Simulation summary

At the LAK on r2SCAN geometries level, an O atom (bonded to 2 Ga and 1 Zn; 3.72 Å from the defect) at an O vacancy (charge +2; the missing O was bonded to 3 Ga; nearest metals Ga at 1.8 Å, Ga at 1.8 Å, Ga at 2.3 Å, Zn at 3.3 Å and Zn at 3.4 Å) in amorphous GaZnO_x (Ga/Zn = 1/1) (remark: such values missed their lab check; a learned potential made the glass; includes a lasting rearrangement of the glass) shows a C_Q(¹⁷O) of 4.44 MHz. According to PBE0-D3(BJ) on r2SCAN+rVV10 geometries, the reaction In-O + NH3 → In-NH2 + H-O of one molecule with one In-O bond in non-crystalline InGaZnO<sub>4</sub> (one scissile bond of 2.12 Å picked for a low-energy TS, attacked In centre bearing 6 O, departing O bearing 1 Zn and 2 In at 116° and 138° to the scissile bond) (remark: barely checked against measurements; a learned potential made the glass; other bonds change too; probably about 0.2 eV too low, to judge by coupled cluster on molecules; the search is unsure in glasses with a metal; includes the molecule's move from another atom, where it may react more easily) has a ΔE‡ relative to the molecule's lowest minimum beside the bond of 0.34 eV. According to B3LYP-D4/C-PCM, the reaction of the F⁻ anion with the silicon nitride model compound Si(NH<sub>2</sub>)<sub>3</sub>-NH<sub>2</sub> to break the Si–N bond under aqueous conditions (microsolvated by 2 extra waters, 1 mol/L etchant, associative route) (remark: this method missed its lab check; ωB97M-V's Si-N barriers are far below those from measured etch rates) has a Gibbs free energy increase at 25 °C between the two points that define the ωB97M-V barrier of 79.6 kJ mol⁻¹. At the HSE06 on r2SCAN geometries level, a Zn atom (bonded to 5 O; to 4 O without the defect; 3.56 Å from the defect) at an O vacancy holding one H (charge +1; as H on metal; the missing O was bonded to 3 Ga; nearest metals Ga at 1.6 Å, Ga at 1.9 Å, Ga at 2.3 Å, Ga at 3.2 Å and Ga at 3.6 Å) in amorphous GaZnO_x (Ga/Zn = 5/1) (remark: such values missed their lab check; a learned potential made the glass; includes a lasting rearrangement of the glass) shows a ⁶⁷Zn quadrupole coupling C_Q (eQV_zz/h) of 10.5 MHz. At the optB86b-vdW on r2SCAN geometries level, the Hf<sub>Co</sub> defect in CoSi<sub>2</sub> (#225) (chemical potentials bounded by the elemental phases or spontaneous vacancy formation, competing compounds not considered) (remark: not checked against measurements) shows a defect formation energy of dissolved Hf, Co-rich chemical potentials, bulk Hf reference of 3.01 eV and a defect formation energy of dissolved Hf, Si-rich chemical potentials, bulk Hf reference of 1.66 eV. According to PBEsol on r2SCAN geometries, Be on Ru's site in Ru2Al3 (I4/mmm) (rich limits set by the pure elements or spontaneous vacancies, ignoring other compounds) (remark: not checked against measurements) has a defect formation energy of dissolved Be, Ru-rich chemical potentials, bulk Be reference of 1.83 eV and a defect formation energy of dissolved Be, Al-rich chemical potentials, bulk Be reference of 0.15 eV. According to RPBE//r2SCAN+rVV10, the reaction AsH3(g) → AsH2* + H* (dissociative adsorption; AsH2 goes to the Ga atom and H to the N atom) at two top atoms that face each other across a trough (bare Ga and bare N) on clean (10-10)-oriented GaN surface (surface cell area 1.32 nm²) (remark: not checked against measurements) has a binding energy before reaction (negative if bound) of -0.25 eV and an energy of reaction, from isolated reactants to product of -1.40 eV. At the DFT-PBEsol level, the RuO<sub>2</sub>(110)-supported Al_6 cluster (bare support) (lowest-energy structure found, unreacted with the surface) (remark: the same calculation in r2SCAN+rVV10 missed its lab check; a larger cell may hold a lower, longer shape; rests on an intact structure that is metastable against reacting with the surface; the slab's magnetism may be an artefact) shows an average adatom–adatom binding energy per atom of the cluster, isolated-adatom reference (positive = attractive) of 0.27 eV, a reaction energy for cluster(N) → cluster(N−1) + isolated adatom, all adsorbed of 0.56 eV, an energy per atom relative to the bulk metal of -1.02 eV, a binding energy per atom relative to free atoms (positive = bound) of 4.83 eV, a dissociation energy into adsorbed 4-atom and 2-atom clusters of -0.56 eV and a dissociation energy into adsorbed 3-atom and 3-atom clusters of 0.22 eV.